Computed values

Formula & Case & Theory & Remark & ΔE$_{seg}$,FS of an interstitial solute from bulk Mo, no solute repositioning after cleavage (negative if bound) [eV] \\
\hline
B solute at the Σ11 (332)/[1$\bar{1}$0] symmetrical tilt grain boundary of bcc Mo & solute concentration at the boundary of 1 atom/0.93 nm² & r²SCAN & not checked against measurements & -1.99 \\